r²SCAN+rVV10 predicts that LiRbTe2Zn in #119 has an in-plane (ab) hole effective mass of 0.69 m_0 and a c-axis hole mass mh,c of 3.9 m_0.

r2SCAN meta-GGA predicts that K3CdF7 in Cm has a valence-band hole effective mass at an angle of 7° to a of 16 m_0.

r2SCAN meta-GGA predicts that BaCuO6Te in #149 has an in-plane (ab) hole effective mass of 7.2 m_0 and a c-axis hole mass mh,c of 7.0 m_0.

r2SCAN meta-GGA predicts that HgNpO8Pb2 in #65 has a hole mass along the a-axis of 7.4 m_0, a c-axis hole mass mh,c of 17 m_0 and a hole effective mass along the b axis of 37 m_0.